{"compound": "gaseous SiMe2(NMe2)2", "system": "name: bis(dimethylamino)dimethylsilane", "method": "binary-encounter-Bethe (BEB) theory on G0W0 levels//ωB97X-D3(BJ)", "remark": "not checked against measurements", "k_ion (Maxwellian electrons, k_BT = 2 eV) [m³/s]": 8.5e-16, "k_ion (Maxwellian electrons, k_BT = 3 eV) [m³/s]": 6.1e-15, "k_ion (Maxwellian electrons, k_BT = 5 eV) [m³/s]": 3.7e-14, "k_ion (Maxwellian electrons, k_BT = 10 eV) [m³/s]": 1.9e-13}
{"compound": "gaseous TiMeCl2", "system": "name: dichloro(methyl)titanium", "method": "binary-encounter-Bethe (BEB) theory on G0W0 levels//ωB97X-D3(BJ)", "remark": "not checked against measurements", "k_ion (Maxwellian electrons, k_BT = 2 eV) [m³/s]": 3e-16, "k_ion (Maxwellian electrons, k_BT = 3 eV) [m³/s]": 2.8e-15, "k_ion (Maxwellian electrons, k_BT = 5 eV) [m³/s]": 1.9e-14, "k_ion (Maxwellian electrons, k_BT = 10 eV) [m³/s]": 9.9e-14}
{"compound": "gaseous HfCl3", "system": "name: hafnium trichloride", "method": "binary-encounter-Bethe (BEB) theory on G0W0 levels//ωB97X-D3(BJ)", "remark": "not checked against measurements", "k_ion (Maxwellian electrons, k_BT = 2 eV) [m³/s]": 4.4e-16, "k_ion (Maxwellian electrons, k_BT = 3 eV) [m³/s]": 3.4e-15, "k_ion (Maxwellian electrons, k_BT = 5 eV) [m³/s]": 2.2e-14, "k_ion (Maxwellian electrons, k_BT = 10 eV) [m³/s]": 1.1e-13}
{"compound": "gaseous NbF4(NEtMe)", "system": "name: (ethylmethylamido)tetrafluoroniobium", "method": "binary-encounter-Bethe (BEB) theory on Hartree-Fock orbitals with an ωB97M-V threshold", "remark": "not checked against measurements", "k_ion (Maxwellian electrons, k_BT = 2 eV) [m³/s]": 1.3e-16, "k_ion (Maxwellian electrons, k_BT = 3 eV) [m³/s]": 1.3e-15, "k_ion (Maxwellian electrons, k_BT = 5 eV) [m³/s]": 1.1e-14, "k_ion (Maxwellian electrons, k_BT = 10 eV) [m³/s]": 7.6e-14}
{"compound": "gaseous RhCp(CO)(CNMe)", "system": "name: carbonyl(cyclopentadienyl)(methyl isocyanide)rhodium", "method": "binary-encounter-Bethe (BEB) theory on G0W0 levels//ωB97X-D3(BJ)", "remark": "not checked against measurements", "k_ion (Maxwellian electrons, k_BT = 2 eV) [m³/s]": 2e-15, "k_ion (Maxwellian electrons, k_BT = 3 eV) [m³/s]": 1.1e-14, "k_ion (Maxwellian electrons, k_BT = 5 eV) [m³/s]": 5.2e-14, "k_ion (Maxwellian electrons, k_BT = 10 eV) [m³/s]": 2.3e-13}
{"compound": "gaseous Ru(OMe)2", "system": "name: dimethoxoruthenium", "method": "binary-encounter-Bethe (BEB) theory on G0W0 levels//ωB97X-D3(BJ)", "remark": "not checked against measurements", "k_ion (Maxwellian electrons, k_BT = 2 eV) [m³/s]": 6.2e-16, "k_ion (Maxwellian electrons, k_BT = 3 eV) [m³/s]": 4.3e-15, "k_ion (Maxwellian electrons, k_BT = 5 eV) [m³/s]": 2.5e-14, "k_ion (Maxwellian electrons, k_BT = 10 eV) [m³/s]": 1.2e-13}
{"compound": "gaseous InMe(NiPr2)", "system": "name: (diisopropylamido)(methyl)indium", "method": "binary-encounter-Bethe (BEB) theory on G0W0 levels//ωB97X-D3(BJ)", "remark": "not checked against measurements", "k_ion (Maxwellian electrons, k_BT = 2 eV) [m³/s]": 1.4e-15, "k_ion (Maxwellian electrons, k_BT = 3 eV) [m³/s]": 8.2e-15, "k_ion (Maxwellian electrons, k_BT = 5 eV) [m³/s]": 4.5e-14, "k_ion (Maxwellian electrons, k_BT = 10 eV) [m³/s]": 2.1e-13}
{"compound": "gaseous Si(OMe)2(OiPr)", "system": "name: isopropoxodimethoxosilicon", "method": "binary-encounter-Bethe (BEB) theory on G0W0 levels//ωB97X-D3(BJ)", "remark": "not checked against measurements", "k_ion (Maxwellian electrons, k_BT = 2 eV) [m³/s]": 5.1e-16, "k_ion (Maxwellian electrons, k_BT = 3 eV) [m³/s]": 4e-15, "k_ion (Maxwellian electrons, k_BT = 5 eV) [m³/s]": 2.7e-14, "k_ion (Maxwellian electrons, k_BT = 10 eV) [m³/s]": 1.5e-13}
{"compound": "gaseous GeCl3(O2CH)", "system": "name: trichloro(formato)germane", "method": "binary-encounter-Bethe (BEB) theory on G0W0 levels//ωB97X-D3(BJ)", "remark": "not checked against measurements", "k_ion (Maxwellian electrons, k_BT = 2 eV) [m³/s]": 2e-16, "k_ion (Maxwellian electrons, k_BT = 3 eV) [m³/s]": 2.2e-15, "k_ion (Maxwellian electrons, k_BT = 5 eV) [m³/s]": 1.8e-14, "k_ion (Maxwellian electrons, k_BT = 10 eV) [m³/s]": 1.1e-13}
{"compound": "gaseous YCl2(NHtBu)", "system": "name: (tert-butylamido)dichloroyttrium", "method": "binary-encounter-Bethe (BEB) theory on G0W0 levels//ωB97X-D3(BJ)", "remark": "not checked against measurements", "k_ion (Maxwellian electrons, k_BT = 2 eV) [m³/s]": 6.3e-16, "k_ion (Maxwellian electrons, k_BT = 3 eV) [m³/s]": 5.4e-15, "k_ion (Maxwellian electrons, k_BT = 5 eV) [m³/s]": 3.6e-14, "k_ion (Maxwellian electrons, k_BT = 10 eV) [m³/s]": 1.8e-13}
{"compound": "gaseous InMe2(CH2Ph)", "system": "name: (benzyl)dimethylindium", "method": "binary-encounter-Bethe (BEB) theory on G0W0 levels//ωB97X-D3(BJ)", "remark": "not checked against measurements", "k_ion (Maxwellian electrons, k_BT = 2 eV) [m³/s]": 1.2e-15, "k_ion (Maxwellian electrons, k_BT = 3 eV) [m³/s]": 7.9e-15, "k_ion (Maxwellian electrons, k_BT = 5 eV) [m³/s]": 4.5e-14, "k_ion (Maxwellian electrons, k_BT = 10 eV) [m³/s]": 2.1e-13}
{"compound": "gaseous Ir(MeCp)(C2H4)", "system": "name: (ethylene)(methylcyclopentadienyl)iridium", "method": "binary-encounter-Bethe (BEB) theory on G0W0 levels//ωB97X-D3(BJ)", "remark": "not checked against measurements", "k_ion (Maxwellian electrons, k_BT = 2 eV) [m³/s]": 2.2e-15, "k_ion (Maxwellian electrons, k_BT = 3 eV) [m³/s]": 1.2e-14, "k_ion (Maxwellian electrons, k_BT = 5 eV) [m³/s]": 5.7e-14, "k_ion (Maxwellian electrons, k_BT = 10 eV) [m³/s]": 2.4e-13}
{"compound": "gaseous ReI2", "system": "name: rhenium diiodide", "method": "binary-encounter-Bethe (BEB) theory on G0W0 levels//ωB97X-D3(BJ)", "remark": "not checked against measurements", "k_ion (Maxwellian electrons, k_BT = 2 eV) [m³/s]": 1e-15, "k_ion (Maxwellian electrons, k_BT = 3 eV) [m³/s]": 7.1e-15, "k_ion (Maxwellian electrons, k_BT = 5 eV) [m³/s]": 3.8e-14, "k_ion (Maxwellian electrons, k_BT = 10 eV) [m³/s]": 1.6e-13}
{"compound": "gaseous IrF(CO)3", "system": "name: tricarbonylfluoroiridium", "method": "binary-encounter-Bethe (BEB) theory on G0W0 levels//ωB97X-D3(BJ)", "remark": "not checked against measurements", "k_ion (Maxwellian electrons, k_BT = 2 eV) [m³/s]": 4e-16, "k_ion (Maxwellian electrons, k_BT = 3 eV) [m³/s]": 3e-15, "k_ion (Maxwellian electrons, k_BT = 5 eV) [m³/s]": 1.9e-14, "k_ion (Maxwellian electrons, k_BT = 10 eV) [m³/s]": 9.9e-14}
{"compound": "gaseous PtMe(cod)", "system": "name: (1,5-cyclooctadiene)(methyl)platinum", "method": "binary-encounter-Bethe (BEB) theory on G0W0 levels//ωB97X-D3(BJ)", "remark": "not checked against measurements", "k_ion (Maxwellian electrons, k_BT = 2 eV) [m³/s]": 2.1e-15, "k_ion (Maxwellian electrons, k_BT = 3 eV) [m³/s]": 1.2e-14, "k_ion (Maxwellian electrons, k_BT = 5 eV) [m³/s]": 6e-14, "k_ion (Maxwellian electrons, k_BT = 10 eV) [m³/s]": 2.6e-13}
{"compound": "gaseous GaMeCl", "system": "name: chloro(methyl)gallium", "method": "binary-encounter-Bethe (BEB) theory on G0W0 levels//ωB97X-D3(BJ)", "remark": "not checked against measurements", "k_ion (Maxwellian electrons, k_BT = 2 eV) [m³/s]": 3.8e-16, "k_ion (Maxwellian electrons, k_BT = 3 eV) [m³/s]": 2.7e-15, "k_ion (Maxwellian electrons, k_BT = 5 eV) [m³/s]": 1.6e-14, "k_ion (Maxwellian electrons, k_BT = 10 eV) [m³/s]": 7.7e-14}
{"compound": "gaseous W(C2H4)(CO)5", "system": "name: pentacarbonyl(ethylene)tungsten", "method": "binary-encounter-Bethe (BEB) theory on G0W0 levels//ωB97X-D3(BJ)", "remark": "not checked against measurements", "k_ion (Maxwellian electrons, k_BT = 2 eV) [m³/s]": 1.2e-15, "k_ion (Maxwellian electrons, k_BT = 3 eV) [m³/s]": 7.2e-15, "k_ion (Maxwellian electrons, k_BT = 5 eV) [m³/s]": 3.8e-14, "k_ion (Maxwellian electrons, k_BT = 10 eV) [m³/s]": 1.8e-13}
{"compound": "gaseous P(CF3)3", "system": "name: tris(trifluoromethyl)phosphine", "method": "binary-encounter-Bethe (BEB) theory on G0W0 levels//ωB97X-D3(BJ)", "remark": "not checked against measurements", "k_ion (Maxwellian electrons, k_BT = 2 eV) [m³/s]": 6.4e-17, "k_ion (Maxwellian electrons, k_BT = 3 eV) [m³/s]": 8.5e-16, "k_ion (Maxwellian electrons, k_BT = 5 eV) [m³/s]": 8.9e-15, "k_ion (Maxwellian electrons, k_BT = 10 eV) [m³/s]": 7e-14}
{"compound": "gaseous Co(CF3)(CO)3", "system": "name: tricarbonyl(trifluoromethyl)cobalt", "method": "binary-encounter-Bethe (BEB) theory on G0W0 levels//ωB97X-D3(BJ)", "remark": "not checked against measurements; a ground state's spin is unsure", "k_ion (Maxwellian electrons, k_BT = 2 eV) [m³/s]": 3e-16, "k_ion (Maxwellian electrons, k_BT = 3 eV) [m³/s]": 2.2e-15, "k_ion (Maxwellian electrons, k_BT = 5 eV) [m³/s]": 1.5e-14, "k_ion (Maxwellian electrons, k_BT = 10 eV) [m³/s]": 9e-14}
{"compound": "gaseous SiH2(py)", "system": "name: dihydrido(pyridine)silicon", "method": "binary-encounter-Bethe (BEB) theory on G0W0 levels//ωB97X-D3(BJ)", "remark": "not checked against measurements", "k_ion (Maxwellian electrons, k_BT = 2 eV) [m³/s]": 1.7e-15, "k_ion (Maxwellian electrons, k_BT = 3 eV) [m³/s]": 8.3e-15, "k_ion (Maxwellian electrons, k_BT = 5 eV) [m³/s]": 3.8e-14, "k_ion (Maxwellian electrons, k_BT = 10 eV) [m³/s]": 1.5e-13}
{"compound": "gaseous CS", "system": "name: carbon monosulfide", "method": "binary-encounter-Bethe (BEB) theory on Hartree-Fock orbitals with an ωB97M-V threshold", "remark": "not checked against measurements", "k_ion (Maxwellian electrons, k_BT = 2 eV) [m³/s]": 9.3e-17, "k_ion (Maxwellian electrons, k_BT = 3 eV) [m³/s]": 9.4e-16, "k_ion (Maxwellian electrons, k_BT = 5 eV) [m³/s]": 6.8e-15, "k_ion (Maxwellian electrons, k_BT = 10 eV) [m³/s]": 3.6e-14}
{"compound": "gaseous ZrCp2Me", "system": "name: bis(cyclopentadienyl)(methyl)zirconium", "method": "binary-encounter-Bethe (BEB) theory on G0W0 levels//ωB97X-D3(BJ)", "remark": "not checked against measurements", "k_ion (Maxwellian electrons, k_BT = 2 eV) [m³/s]": 2.6e-15, "k_ion (Maxwellian electrons, k_BT = 3 eV) [m³/s]": 1.3e-14, "k_ion (Maxwellian electrons, k_BT = 5 eV) [m³/s]": 6.4e-14, "k_ion (Maxwellian electrons, k_BT = 10 eV) [m³/s]": 2.7e-13}
{"compound": "gaseous Ta(SiMe3)F4", "system": "name: tetrafluoro(trimethylsilyl)tantalum", "method": "binary-encounter-Bethe (BEB) theory on G0W0 levels//ωB97X-D3(BJ)", "remark": "not checked against measurements", "k_ion (Maxwellian electrons, k_BT = 2 eV) [m³/s]": 3.1e-16, "k_ion (Maxwellian electrons, k_BT = 3 eV) [m³/s]": 2.9e-15, "k_ion (Maxwellian electrons, k_BT = 5 eV) [m³/s]": 2.2e-14, "k_ion (Maxwellian electrons, k_BT = 10 eV) [m³/s]": 1.3e-13}
{"compound": "gaseous Si(OSiH3)", "system": "name: (siloxo)silicon", "method": "binary-encounter-Bethe (BEB) theory on G0W0 levels//ωB97X-D3(BJ)", "remark": "not checked against measurements", "k_ion (Maxwellian electrons, k_BT = 2 eV) [m³/s]": 8.3e-16, "k_ion (Maxwellian electrons, k_BT = 3 eV) [m³/s]": 4.1e-15, "k_ion (Maxwellian electrons, k_BT = 5 eV) [m³/s]": 1.9e-14, "k_ion (Maxwellian electrons, k_BT = 10 eV) [m³/s]": 8e-14}
{"compound": "gaseous AlMeCl2", "system": "name: dichloro(methyl)aluminium", "method": "binary-encounter-Bethe (BEB) theory on G0W0 levels//ωB97X-D3(BJ)", "remark": "not checked against measurements", "k_ion (Maxwellian electrons, k_BT = 2 eV) [m³/s]": 2e-16, "k_ion (Maxwellian electrons, k_BT = 3 eV) [m³/s]": 2.1e-15, "k_ion (Maxwellian electrons, k_BT = 5 eV) [m³/s]": 1.6e-14, "k_ion (Maxwellian electrons, k_BT = 10 eV) [m³/s]": 8.9e-14}
{"compound": "gaseous AlH(SiMe3)", "system": "name: hydrido(trimethylsilyl)aluminium", "method": "binary-encounter-Bethe (BEB) theory on G0W0 levels//ωB97X-D3(BJ)", "remark": "not checked against measurements", "k_ion (Maxwellian electrons, k_BT = 2 eV) [m³/s]": 1.2e-15, "k_ion (Maxwellian electrons, k_BT = 3 eV) [m³/s]": 6.8e-15, "k_ion (Maxwellian electrons, k_BT = 5 eV) [m³/s]": 3.5e-14, "k_ion (Maxwellian electrons, k_BT = 10 eV) [m³/s]": 1.5e-13}
{"compound": "gaseous MoOF", "system": "name: fluorooxomolybdenum", "method": "binary-encounter-Bethe (BEB) theory on G0W0 levels//ωB97X-D3(BJ)", "remark": "not checked against measurements", "k_ion (Maxwellian electrons, k_BT = 2 eV) [m³/s]": 2.4e-16, "k_ion (Maxwellian electrons, k_BT = 3 eV) [m³/s]": 1.7e-15, "k_ion (Maxwellian electrons, k_BT = 5 eV) [m³/s]": 1e-14, "k_ion (Maxwellian electrons, k_BT = 10 eV) [m³/s]": 5.2e-14}
{"compound": "gaseous GeMeF", "system": "name: fluoro(methyl)germanium", "method": "binary-encounter-Bethe (BEB) theory on G0W0 levels//ωB97X-D3(BJ)", "remark": "not checked against measurements", "k_ion (Maxwellian electrons, k_BT = 2 eV) [m³/s]": 2.2e-16, "k_ion (Maxwellian electrons, k_BT = 3 eV) [m³/s]": 1.7e-15, "k_ion (Maxwellian electrons, k_BT = 5 eV) [m³/s]": 1e-14, "k_ion (Maxwellian electrons, k_BT = 10 eV) [m³/s]": 5.3e-14}
{"compound": "gaseous PHEt", "system": "name: ethylhydridophosphorus", "method": "binary-encounter-Bethe (BEB) theory on G0W0 levels//ωB97X-D3(BJ)", "remark": "not checked against measurements", "k_ion (Maxwellian electrons, k_BT = 2 eV) [m³/s]": 3.6e-16, "k_ion (Maxwellian electrons, k_BT = 3 eV) [m³/s]": 2.7e-15, "k_ion (Maxwellian electrons, k_BT = 5 eV) [m³/s]": 1.6e-14, "k_ion (Maxwellian electrons, k_BT = 10 eV) [m³/s]": 7.9e-14}
{"compound": "gaseous TiCpF2", "system": "name: (cyclopentadienyl)difluorotitanium", "method": "binary-encounter-Bethe (BEB) theory on Hartree-Fock orbitals with an ωB97M-V threshold", "remark": "not checked against measurements", "k_ion (Maxwellian electrons, k_BT = 2 eV) [m³/s]": 3.7e-16, "k_ion (Maxwellian electrons, k_BT = 3 eV) [m³/s]": 2.6e-15, "k_ion (Maxwellian electrons, k_BT = 5 eV) [m³/s]": 1.7e-14}
{"compound": "gaseous Cu(nacnac)(PH3)", "system": "name: (N,N'-dimethyl-2,4-pentanediiminato)(phosphine)copper", "method": "binary-encounter-Bethe (BEB) theory on G0W0 levels//ωB97X-D3(BJ)", "remark": "not checked against measurements", "k_ion (Maxwellian electrons, k_BT = 2 eV) [m³/s]": 2e-15, "k_ion (Maxwellian electrons, k_BT = 3 eV) [m³/s]": 1e-14, "k_ion (Maxwellian electrons, k_BT = 5 eV) [m³/s]": 5.3e-14, "k_ion (Maxwellian electrons, k_BT = 10 eV) [m³/s]": 2.4e-13}
{"compound": "gaseous HfCl3(OCH2CF3)", "system": "name: trichloro(2,2,2-trifluoroethoxo)hafnium", "method": "binary-encounter-Bethe (BEB) theory on G0W0 levels//ωB97X-D3(BJ)", "remark": "not checked against measurements", "k_ion (Maxwellian electrons, k_BT = 2 eV) [m³/s]": 2.5e-16, "k_ion (Maxwellian electrons, k_BT = 3 eV) [m³/s]": 2.8e-15, "k_ion (Maxwellian electrons, k_BT = 5 eV) [m³/s]": 2.2e-14, "k_ion (Maxwellian electrons, k_BT = 10 eV) [m³/s]": 1.3e-13}